Calculated properties

According to rev-vdW-DF2, the reaction SiF4* → SiF3* + F* on Ir(100) has a stretched Si-F bond length in the TS geometry (bond breaking) of 1.69 Å, a magnitude of the imaginary frequency at the transition state in the rigid-slab approximation of 116 1/cm, a total net Bader charge of the adsorbed species in the TS geometry of -0.26 e and a ΔE_ZPE‡ for the forward reaction of -0.04 eV.